Calculated properties

Q: What does RPBE on r2SCAN geometries give for dissolved Ta in AuAl2 (space group Fm-3m) (rich limits set by the pure elements or spontaneous vacancies, ignoring other compounds) (remark: the same calculation in r2SCAN missed its lab check)?
A: The equilibrium activation energy of diffusion by Al vacancies, from its most stable site (Au-rich) is 1.89 eV and the equilibrium activation energy of diffusion by Al vacancies, from its most stable site (Al-rich) is 2.52 eV.

Task: estimate the PBEsol on r2SCAN geometries result for dissolved Sn in ScAl (space group Pm-3m) (rich limits set by the pure elements or spontaneous vacancies, ignoring other compounds) (remark: the same calculation in r2SCAN missed its lab check; this route is in doubt).
Answer: equilibrium activation energy of diffusion by Al vacancies, from its most stable site (Sc-rich) 2.96 eV and equilibrium activation energy of diffusion by Al vacancies, from its most stable site (Al-rich) 3.89 eV